DFT results

1. Au2GeSb (No. 166): r2SCAN meta-GGA mean atomic volume 21.1 Å^3/atom